We ran HISS+SOC on platinum monosulfide (space group No. 84) (ε_biax = -0.75% in the (001) plane) and found that its computed energy gap is 1.91 eV. Experimentally, PtS (tetragonal, B17, P42/mmc) has a band gap of 0.64 eV (polycrystal, thermal gap, p-type).
When Ag2Au (space group Immm) is calculated with HSE06, the computed energy gap is 0.00 eV.
When Ta4TiC2N3 (space group P3m1) is calculated with PBEsol+SOC, the computed energy gap is 0.00 eV.
When cinnabar-type mercuric selenide (ε_biax = +1.5% in the (11-20) plane) is calculated with DD-r²SCANH, the computed energy gap is 1.67 eV. When unstrained HgSe (F-43m) is measured, the band gap is 0.0 eV (zero-gap material).
When zirconium germanate (space group No. 109) is calculated with HSE06, the computed energy gap is 3.86 eV.
We ran LDA on Sc2ZrPdPt2 (space group No. 15) (ε_biax = +2% in the (001) plane) and found that its computed energy gap is 0.00 eV.
When SrMgPdZn (space group R3m) is calculated with PBEsol, the computed energy gap is 0.00 eV.
When HfRhNiCu (space group Pmmm) is calculated with HSE06, the computed energy gap is 0.00 eV.